## a 2-atom Ru cluster on monolayer MoTe2, lowest form found, unreacted with the surface
PBEsol results
remark: the same calculation in r2SCAN+rVV10 missed its lab check; an atom lies within the surface; includes the cost of raising sunken adatoms to the surface; rests on an intact structure that is metastable against reacting with the surface; a cluster changed between flat and heaped in this method; the flat form isn't level
cluster binding energy per atom vs. separated adatoms on the surface (positive = bound): -1.21 eV
binding energy of one atom to the rest of the adsorbed cluster, relative to an isolated adatom (positive if bound): -2.41 eV

## Nb (Im-3m), Os on Nb's site at the 1/2⟨111⟩ edge dislocation, Burgers vector 1/2⟨111⟩, line along ⟨112⟩, glide plane (110), one defect per 8.0 Å of line
PBEsol results
remark: the same calculation in r2SCAN missed its lab check in other metals; only the best place tried, as it's hardly bound or is repelled
binding energy to the dislocation (positive = attractive): -0.03 eV

## rearranged amorphous Al2O3 with OH, then modified by replacing OH with Cl (5.4 per nm²), recoil ejection of AlCl from the surface, kick along the outward normal to the group fragment of 1 Al and 1 Cl as a whole with ligands that it shared with its neighbours, which has 3 Al-O and 1 Cl-Al bonds to the surface and whose Al lies 3.80 Å below the highest atom, 1.11 nm² cell at 0 K, one trajectory after a recoil of 28.84 eV
r2SCAN molecular dynamics results
remark: a learned potential made the glass
kinetic energy of the fragment of 1 Al and 1 Cl along the normal (at 5.74 fs): 27.08 eV
kinetic energy of the fragment of 1 Al and 1 Cl along the normal (at 11.6 fs): 23.70 eV
kinetic energy of the fragment of 1 Al and 1 Cl along the normal (at 17.66 fs): 20.21 eV
kinetic energy of the fragment of 1 Al and 1 Cl along the normal (at 24 fs): 17.04 eV
kinetic energy of the fragment of 1 Al and 1 Cl along the normal (at 30.71 fs): 14.30 eV
kinetic energy of the fragment of 1 Al and 1 Cl along the normal (at 39.05 fs): 12.32 eV

## SiH4* + F* → SiH3* + HF* over Si/Ti-terminated C54-TiSi2(131), axes labelled so that a < b < c
rev-vdW-DF2 results
remark: not checked against measurements
reaction energy relative to isolated adsorbed species, without coadsorbate interactions: 0.86 eV

## 4H-SiC(000-1):H (one H per top C atom) following adsorption of 12.2 O per square nanometre, removal of one surface atom as SiO(g), 0.98 nm² supercell
r2SCAN+rVV10 results
remark: not checked against measurements; a rebuilt layer, which a real surface needn't reach; an upper bound; on the hexagonally stacked one of this polytype's two terraces
E_rem, lowest value among the sites found, any ligands sourced from the surface: 11.42 eV

## cubic (zinc-blende) ZnS(110) with H2S adsorbed two-thirds molecularly and one-third dissociatively as SH and H, at one molecule per surface Zn site, band of the less bonded S-H stretch of hydrogen-bonded SH2 bonded to Zn (the higher in wavenumber of 2 such; one mode per cell) at the reacting site after the step S-H* + SiMe3(NMe2) → S-SiMe3* + HNMe2, 1.2 nm² surface cell
r2SCAN+rVV10 results
remark: the product may have lower forms; rough for a hydrogen-bonded group
ν_anh (Morse estimate): 2367 cm^-1

## slab of Ge(111) whose top-layer atoms are each capped with one H, etch step (*Ge)3Ge(NH2) + H2O(g) → (*Ge)2Ge(NH2)(OH) + *GeH (H2O breaking the Ge-Ge back bond), cell area 1.25 nm²
r2SCAN+rVV10 results
Δμz per cell (TS − initial surface, z pointing out of the surface): 0.08 e Å
Hirshfeld (stockholder) charge of the reacting oxygen atom in the activated complex: -0.20 e
Hirshfeld (stockholder) charge of the reacting hydrogen atom in the activated complex: 0.01 e
change in surface-normal dipole per cell with products adsorbed vs. the pre-reaction surface (outward positive): 0.01 e Å

## a free-standing (111) film of 6 cation layers cut from polar orthorhombic (Pca21) Hf0.5Zr0.5O2, polar axis c, Hf and Zr in alternate planes, with 1 × (OH⁻ added on the positive face and H⁺ added on the negative face), doped with 1 Si for Hf per 45 Å² cell, dopants in the outermost cation layer at the polarization's negative face
one-shot HSE06 on r2SCAN+rVV10 orbitals and geometries results
remark: the same calculation in r2SCAN+rVV10 missed its lab check; includes a lasting rearrangement of the host
energy of segregation from the middle of the slab (negative if exothermic): -1.476 eV per Si

## Ru(0001) surface with a 1/4 ML p(2×2) oxygen adlayer in hcp hollow sites, C atom (in C13H17HfO; bonded to 3 C and Hf; one of 2 alike) of reacted Hf(MeCp)2Me(OMe) (split into C13H17HfO (on O) and CH3 (on Ru)), surface coverage 0.57 nm⁻²
r2SCAN+rVV10 results
remark: other products may be lower
shortest C-C bond distance: 1.42 Å
longest C–C bond: 1.49 Å
interatomic distance between bonded C and Hf atoms: 2.54 Å
vertical position with respect to the top non-H surface atom prior to adsorption: 2.6 Å

## α-cristobalite SiO2(101) slab bearing 4.9 single silanols (≡Si-OH) per square nanometer of surface, band of the bend of OH bonded to Si (mixed with the motion of the slab's own bonds; Si-O stretch of OH bonded to Si; the lower in wavenumber of 2 such; 2 modes per cell) at the reacting site before the step O-HfCl3* + MeNH2 → O-HfCl2(NHMe)* + HCl (earlier: HfCl4 binds at O-H and loses Cl as HCl), 1.6 nm² surface cell
r2SCAN+rVV10 results
remark: such values missed their lab check in r2SCAN+rVV10; less sure, as it couples to atoms that were held
intensity-weighted average harmonic wavenumber: 863 cm^-1

## amorphous In-Ga oxide (In:Ga = 2:1), metal atom (of those within 4 Å) whose 1s level changes most at an O vacancy (charge +2)
LAK ΔSCF on r2SCAN geometries results
remark: not checked against measurements; a learned potential made the glass; without the cell's charged background, about 0.2 eV higher per unit of positive charge; some sites include a lasting rearrangement of the glass
In 3d BE shift vs. the defect-free film's In mean (average of 21 In sites): 0.27 eV
In 3d BE shift vs. the defect-free film's In mean (lowest of 21 In sites): -0.65 eV
shift in In 3d core-electron binding energy (ΔCEBE) from the In average of the film without defects, maximum of 21 indium sites: 0.76 eV
mean shift in In 3d core-electron binding energy (ΔCEBE) across the 4 sites whose first coordination shell is 4 O, measured from the In average in the defect-free film: 0.55 eV
mean shift in In 3d core-electron binding energy (ΔCEBE) across the 12 sites whose first coordination shell is 5 O, measured from the In average in the defect-free film: 0.35 eV
mean shift in In 3d core-electron binding energy (ΔCEBE) across the 5 sites whose first coordination shell is 6 O, measured from the In average in the defect-free film: -0.15 eV

## ferroelectric orthorhombic hafnium(IV) oxide, oxygen-oxygen pair (O_i–O_i), charge -1, spin 1/2, about C1 symmetry, nucleus: O with 3 Hf at 2.04 to 2.17 Å, 2.51 Å from the atom with the most spin
HSE06 results
remark: this charge is never the stable one; the electron may be partly the host's own
smallest-magnitude principal value of the ¹⁷O hyperfine tensor: -1.14 MHz
principal component of A(¹⁷O) with the second-largest magnitude: -1.20 MHz
¹⁷O principal hyperfine coupling constant (largest in magnitude): -18.0 MHz
A_iso^core(¹⁷O): 4.54 MHz

## amorphous In-Zn oxide (In:Zn = 2:1), 24 Zn atoms, defect-free, quenched sample 4
HSE06 on r2SCAN geometries results
remark: such values missed their lab check; a learned potential made the glass
mean absolute ⁶⁷Zn NQCC (C_Q) over all Zn nuclei: 20.1 MHz
magnitude of the ⁶⁷Zn quadrupole coupling constant C_Q averaged over the 16 atoms with 4 O nearest neighbors: 19.4 MHz
magnitude of the ⁶⁷Zn quadrupole coupling constant C_Q averaged over the 8 atoms with 5 O nearest neighbors: 21.4 MHz

## slab of Si(110) whose top-layer atoms are each capped with one H, etch step (*Si)Si(OH)3 + H2O2(g) → *Si(OH) + Si(OH)4(g) (H2O2 breaking the last Si-Si back bond; once the site has reacted with 2 H2O), cell area 1.25 nm²
HSE06-D3(BJ)//r2SCAN+rVV10 results
remark: r2SCAN+rVV10 missed its lab check on barriers; a lower path may exist; may include the relief of strain in an etched pit
backward activation energy Ea,b (adsorbed products as reference): 7.79 eV

## alpha-quartz GeO2 (P3121), Y on Ge's site next to interstitial H, charge 0, atom: O with 1 Ge at 1.71 Å and 1 Y at 2.07 Å, 2.1 Å from the defect
HSE06 ΔSCF on r2SCAN geometries results
remark: such values missed their lab check
EB(O 1s) − EB(O 1s, perfect crystal): -1.57 eV

## hafnium(IV) silicate (I41/amd, No. 141), silicon-silicon pair (Si_Hf–Si_Hf), charge -1, spin 1/2, about C1 symmetry, nucleus: Si with 4 O at 1.67 to 2.07 Å, part of the defect and with the most spin
HSE06 results
remark: this charge is never the stable one; the isotropic part lacks core polarization
isotropic hyperfine constant a(²⁹Si): -1646 MHz
b(²⁹Si) (A∥ = a + 2b): -56.3 MHz

## a-InGaO (In:Ga = 1:5), O atom (bonded to 3 Ga; 3.69 Å from the defect) at an O vacancy holding one H (charge +1; as H on metal; the missing O was bonded to 4 Ga; nearest metals Ga at 1.9 Å, Ga at 2.1 Å, Ga at 2.5 Å, Ga at 2.7 Å and Ga at 3.0 Å)
HSE06 on r2SCAN geometries results
remark: such values missed their lab check; a learned potential made the glass; the structure isn't a minimum in HSE06; includes a lasting rearrangement of the glass
¹⁷O quadrupolar coupling constant C_Q: 4.37 MHz

## a-InZnO (In:Zn = 5:1), O atom (bonded to 4 In; to 3 In without the defect; 3.68 Å from the defect) at an O vacancy with one H 2.8 Å away (charge -1; as H on metal; the missing O was bonded to 3 In; the metals nearest to the vacant site are In at 1.5 Å, In at 1.9 Å, In at 2.3 Å, In at 2.8 Å and In at 3.4 Å)
HSE06 on r2SCAN geometries results
remark: such values missed their lab check; a learned potential made the glass; metals trap two of the electrons, and in HSE06 such forms are almost never as stable as charge +1
¹⁷O quadrupolar coupling constant C_Q: 4.39 MHz

## amorphous In-Ga-Zn-O (In:Ga:Zn = 5:1:6), Zn atom (bonded to 4 O; 2.44 Å from the defect) at interstitial H (charge +1; as a hydroxyl; nearest metals Zn at 2.4 Å, Ga at 2.6 Å, Zn at 2.6 Å, Zn at 2.7 Å and In at 2.8 Å)
HSE06 on r2SCAN geometries results
remark: such values missed their lab check; a learned potential made the glass; the sign means little, as η is near 1
⁶⁷Zn quadrupole coupling C_Q (eQV_zz/h): -12.4 MHz

## the aqueous equilibrium [TeF2(OH)2(H2O)] + HF ⇌ [TeF3(OH)(H2O)] + H2O
r2SCAN-D4/SMD//B3LYP-D4 with 12 explicit outer waters results
remark: not checked against measurements, and ωB97M-V/SMD's mean absolute error on binding constants is 2.5 log units
log10(Keq) at T = 25 °C: -0.6

## In2O3 (amorphous), In atom (bonded to 5 O; 2.64 Å from the defect) at interstitial H (charge -1; as a hydroxyl; nearest metals In at 2.6 Å, In at 2.7 Å, In at 2.9 Å, In at 3.2 Å and In at 3.2 Å)
LAK on r2SCAN geometries results
remark: such values missed their lab check, which had only other elements; a learned potential made the glass; metals trap two of the electrons, and in HSE06 such forms are almost never as stable as charge +1; includes a lasting rearrangement of the glass
¹¹⁵In quadrupolar coupling constant C_Q: 360 MHz

## wurtzite aluminium nitride, lithium-scandium pair (Li_Al–Sc_Al), charge +1, spin 3/2, about Cs symmetry, nucleus: N with 2 Al at 1.86 Å, 1 Li at 1.99 Å and 1 Sc at 2.03 Å, 3.28 Å from the atom with the most spin
HSE06 results
isotropic part of the nitrogen-14 hyperfine tensor: 6.42 MHz
dipolar hyperfine coupling T of ¹⁴N (A∥ = A_iso + 2T): 3.03 MHz
¹⁴N nuclear quadrupole coupling constant: 1.72 MHz
EFG asymmetry parameter η: 0.78
atomic spin population (Voronoi partitioning): 0.261 electrons
spin-up minus spin-down s occupation in the atom's PAW sphere: 0.010 electrons

## a-InZnO (In:Zn = 1:2), O atom (bonded to 4 Zn; 2.78 Å from the defect) at an O vacancy (charge +2; the missing O was bonded to 2 In and 2 Zn; nearest metals Zn at 2.2 Å, Zn at 2.7 Å, In at 2.8 Å, In at 3.0 Å and Zn at 3.1 Å)
LAK on r2SCAN geometries results
remark: such values missed their lab check; a learned potential made the glass
¹⁷O quadrupolar coupling constant C_Q: 3.46 MHz

## aqueous cleavage of the In-O bond of In(OH)2(H2O)-OGa(OH)2(H2O) (a cluster model of an oxide of In, Ga, Zn or Sn, such as IGZO or ITO) by F⁻, pathway with the entering group first bound to the metal, at 1 M etchant with 3 more explicit waters
ωB97M-V/C-PCM//B3LYP-D4 results
remark: this method missed its lab check; the metal has fewer neighbors than in many solids, so may react far more easily than its film; the metal may hold too few waters; ωB97M-V's barriers on metals are below measured ones; forms with a further bridge, which can be much lower, were left out
ΔG‡(25 °C, largest rise from reactants or any earlier minimum): 33.9 kJ mol⁻¹